According to DFT (r2SCAN), TiB (Pnma) has an average interband contribution to Im(ε) in the 800–2500 nm range of 15. At the DFT (r2SCAN) level, CaLa5Al3 (P6_3/mcm) shows a plasma frequency of 2.16 eV, a root-mean-square Fermi velocity of 2.38 ×10⁵ m/s, a ρλ of 26.7 ×10⁻¹⁶ Ω m², a lowest Drude plasma frequency of 1.74 eV, an ωp,max of 2.81 eV and a best-axis ρλ of 15.1 ×10⁻¹⁶ Ω m². According to r2SCAN+SOC, Ca(HF2)2 (Fddd) has a hole-band spin splitting of 0.00 meV, a coefficient α of the SOC-induced valence-band spin splitting of 0.00 eV Å, a conduction band spin-splitting energy of 0.00 meV and a conduction-band spin-splitting constant α of 0.00 eV Å. At the DFT (r2SCAN) level, Y4Ge2C (Cmce) shows a ΔHf of -0.81 eV atom⁻¹. At the DFT (r2SCAN) level, LaRh6As4 (P-6m2) shows a main component Vzz of the EFG tensor at La of -4.06 ×10²¹ V/m², an asymmetry parameter η of the La EFG tensor of 0.00, an absolute value of the nuclear quadrupole coupling constant of lanthanum of 20.2 MHz and a position of the highest-frequency peak in the lanthanum NQR spectrum of 4.34 MHz. At the DFT (r2SCAN) level, the 193Ir Mössbauer effect in Ba2Rh3IrSn4 (P-4m2) shows an Ir Mössbauer isomer shift with respect to iridium metal of -0.43 mm/s. According to DFT (r2SCAN), EuNi2P2 (I4/mmm) has a N(EF) of 0.62 per eV per atom. According to DFT (r2SCAN), Zr4RhPd (P4/mcc) has an average net Bader charge per Zr atom of 0.89 e, an average net Bader charge per Rh atom of -1.94 e and an average net Bader charge per Pd atom of -1.63 e. According to DFT (r2SCAN), Mg8Sn4Bi (Pm-3m) has a plasma frequency of 4.90 eV, a root-mean-square Fermi velocity of 9.79 ×10⁵ m/s and a ρλ of 21.7 ×10⁻¹⁶ Ω m². At the DFT (r2SCAN) level, the 119Sn Mössbauer effect in In3GaSn3 (P-1) shows an average isomer shift relative to CaSnO3 or SnO2 of 2.47 mm/s. According to DFT (r2SCAN), Y2IrPtC (P4/mmm) has an Y 4d orbital occupancy per atom of 2.0, a normalized first moment of the occupied Y 4d projected density of states about EF of -2.97 eV, an Ir 5d orbital occupancy per atom of 7.5, a normalized first moment of the occupied Ir 5d projected density of states about EF of -3.27 eV, a Pt 5d orbital occupancy per atom of 9.1 and a normalized first moment of the occupied Pt 5d projected density of states about EF of -2.82 eV. According to r2SCAN+U, MgTi3V5O16 (P1) has an average volume per atom of 10.8 Å³/atom.